[HSE06] N on O's site in amorphous Ga-Zn oxide (Ga:Zn = 2:1), at an O site originally bonded to Ga at 1.85 Å, Ga at 1.92 Å, Zn at 2.20 Å, Zn at 2.24 Å, Fermi level at the conduction band minimum, against ½N2 and ½O2 (remark: a learned potential made the glass; not checked against measurements, and a related check on crystals missed; one site in one model; may include the glass's own relaxation): formation energy (charge +1) = 6.39 eV, formation energy (charge -1) = 3.44 eV
[rev-vdW-DF2] CH3C(CH2)C(CH2)(CH3)O adsorbed on the Ru(10-11) surface (remark: this method missed its lab check): formation energy (against CH4(g), H2O(g) and H2(g)) = 3.50 eV
[r2SCAN] a-In-Zn-O (In:Zn = 1:1) containing an O_i defect, site giving a peroxo group in the 0 state, bound through one O to two In at 2.16 and 2.16 Å and through the other to Zn at 2.01 Å and In at 2.23 Å, EF at the CB edge, μ_O taken from ½O2 (remark: a learned potential made the glass; not checked against measurements, and a related check on crystals missed; a single hole may be bound too weakly; one site in one model): formation energy (charge -1) = 0.25 eV
[HISS] interstitial O in amorphous InGaZnO4, at a site where it rests at charge 0 as a peroxide ion, with O bonded to Ga at 1.96 Å, Zn at 2.07 Å, In at 2.38 Å, and O bonded to Ga at 2.05 Å, Ga at 2.12 Å, In at 2.38 Å, Fermi level at the conduction band minimum, against ½O2 (remark: a learned potential made the glass; not checked against measurements, and a related check on crystals missed; one site in one model; includes a lasting rearrangement of the glass): formation energy (charge -2) = -2.34 eV
[r²SCAN+rVV10//rev-vdW-DF2] SiF3 adsorbed on the Rh(111) surface (remark: the same calculation in rev-vdW-DF2 missed its lab check; the slab's lower magnetic state isn't used): formation energy (against HF(g), SiH4(g) and H2(g)) = -5.43 eV
[optB88-vdW//rev-vdW-DF2] COH adsorbed on Si-terminated MnP-type RhSi(011) (axes b < a < c) (remark: the same calculation in rev-vdW-DF2 missed its lab check): formation energy (against CH4(g), H2O(g) and H2(g)) = 2.55 eV
[r²SCAN+rVV10//rev-vdW-DF2] CH3C(CH3)NCCH2 adsorbed on Si-terminated CoSi2(111) (remark: the same calculation in rev-vdW-DF2 missed its lab check): formation energy (against CH4(g), NH3(g) and H2(g)) = 5.11 eV
[r²SCAN+rVV10//rev-vdW-DF2] Ta(HN(CH3)2)(N(CH3)2)4N adsorbed on N-terminated ε-TaN(10-11) (remark: the same calculation in rev-vdW-DF2 missed its lab check; some starts fell apart, so it may be short-lived): formation energy (against Ta(s), CH4(g), NH3(g) and H2(g)) = 5.45 eV
[r2SCAN] interstitial O near the interface of amorphous Al2O3 on amorphous InGaZnO4, 5.0 Å into the amorphous Al2O3 from interface 2, bonded to 2 Al + 1 O at charge 0, bonded to 3 Al at charge -2, Fermi level at the VBM of amorphous InGaZnO4, against O2 molecules (remark: one site in one model; not checked against measurements): formation energy (charge 0) = 0.60 eV, formation energy (charge -2) = 3.05 eV
[HISS] hydrogen interstitial near the interface of nitrided SiO2 on polar 4H-SiC surfaces, 3.5 Å into the amorphous SiO2 from interface 1, the Si face, (0001), of 4H-SiC against nitrided SiO2, bonded to 1 O at charge +1, bonded to 1 Si at charge -1, Fermi level at the VBM of 4H-SiC, against H2 molecules (remark: one site in one model; not checked against measurements): formation energy (charge 0) = 2.29 eV, formation energy (charge -1) = 4.43 eV
[r2SCAN] interstitial molecular N2 in amorphous In-Ga-Zn-O with In:Ga:Zn of 4:1:1, next to a void, where at charge 0 it settles as molecular N2, one N forming a 2.43 Å bond to In and the other lacking metal bonds, Fermi level at the bottom of the conduction band, N2 gas as the reference state (remark: a learned potential made the glass; not checked against measurements; without dispersion; one site in one model): formation energy (charge 0) = 1.30 eV
[r2SCAN] a-In-Zn-O (In:Zn = 5:1) containing an O_i defect, at a site where it rests at charge 0 as a peroxide ion, with O bonded to In at 2.19 Å, In at 2.20 Å, In at 2.64 Å, and O bonded to In at 2.13 Å, In at 2.29 Å, Fermi level at the conduction band minimum, against ½O2 (remark: a learned potential made the glass; not checked against measurements, and a related check on crystals missed; one site in one model; includes a lasting rearrangement of the glass): formation energy (charge 0) = 0.55 eV
[HSE06 (relaxed in HSE06)] N_O defect in a-In-Zn-O (In/Zn = 2/1), in place of an O atom that was bonded to Zn at 2.07 and 2.10 Å and In at 2.17 and 2.32 Å, Fermi level at the bottom of the conduction band, with 1/2 N2 and 1/2 O2 as references (remark: a learned potential made the glass; not checked against measurements, and a related check on crystals missed; one site in one model): formation energy (charge +1) = 5.11 eV, formation energy (charge 0) = 4.72 eV, formation energy (charge -1) = 4.30 eV
[DD-PBE0] an O vacancy in amorphous In-Ga-Zn oxide (In:Ga:Zn = 2:3:1), mean over sites, Fermi level at the conduction band minimum, against ½O2 (remark: a learned potential made the glass; not checked against measurements): formation energy (charge +2) = 4.30 eV
[RPBE//rev-vdW-DF2] SiH2F adsorbed on Mo(111) (remark: the same calculation in rev-vdW-DF2 missed its lab check): formation energy (against HF(g), SiH4(g) and H2(g)) = -2.87 eV
[DD-PBE0] peroxide O-O bond arising from self-trapping of holes (net charge +2) in the amorphous Ga2O3 network, mean over sites at the VBM, electron chemical potential at the CBM, referenced to the defect-free host film (remark: a learned potential made the glass; not checked against measurements, and a related check on crystals missed): formation energy (charge +2) = 5.95 eV
[r2SCAN] interstitial molecular O2 in amorphous In-Ga-Zn-O with In:Ga:Zn of 3:2:1, void-edge site that at charge 0 holds triplet O2 bound end-on to Zn, O–Zn = 2.36 Å, distal O not bonded to a metal, Fermi energy at the conduction band bottom, O2 gas as reference (remark: a learned potential made the glass; not checked against measurements, and a related check on crystals missed; without dispersion; one site in one model): formation energy (charge 0) = 0.85 eV, formation energy (charge -1) = 0.54 eV, formation energy (charge -2) = 0.19 eV
[RPBE//rev-vdW-DF2] CH2C(C)NH2 adsorbed on the Co(0001) surface (remark: the same calculation in rev-vdW-DF2 missed its lab check): formation energy (against CH4(g), NH3(g) and H2(g)) = 4.77 eV
[optB88-vdW//rev-vdW-DF2] Ir(cyclo[CCH2CH2CHCHCH2CH2CH])Cp adsorbed on Ir(211) (remark: the same calculation in rev-vdW-DF2 missed its lab check): formation energy (against Ir(s), CH4(g) and H2(g)) = 9.85 eV
[RPBE//rev-vdW-DF2] C2H5 adsorbate on the Co/Si-terminated CoSi(100) facet (remark: the same calculation in rev-vdW-DF2 missed its lab check): formation energy (against CH4(g) and H2(g)) = 1.48 eV
[optB88-vdW//rev-vdW-DF2] MoI2/MoSi2(10-11) (hexagonal phase, Si termination) (remark: the same calculation in rev-vdW-DF2 missed its lab check): formation energy (against Mo(s), HI(g) and H2(g)) = -2.54 eV
[rev-vdW-DF2] Ni(PF3)3 adsorbed on Al/Ni-terminated NiAl(110) (remark: this method missed its lab check): formation energy (against Ni(s), HF(g), PH3(g) and H2(g)) = -6.72 eV
[RPBE//rev-vdW-DF2] Ti(CH3CH(CH3)O)3(CH3C(CH3)O) adsorbed on Al-terminated γ-TiAl(110) (remark: the same calculation in rev-vdW-DF2 missed its lab check): formation energy (against Ti(s), CH4(g), H2O(g) and H2(g)) = 7.11 eV
[DD-PBE0] interstitial molecular O2 in amorphous In-Ga-Zn-O with In:Ga:Zn of 1:1:2, EF = E_CBM, with respect to O2(g), site bordering a void, geometry at charge 0: spin-triplet O2, both O atoms without metal bonds (remark: a learned potential made the glass; not checked against measurements, and a related check on crystals missed; without dispersion; one site in one model): formation energy (charge 0) = 0.45 eV, formation energy (charge -1) = -0.26 eV, formation energy (charge -2) = -1.08 eV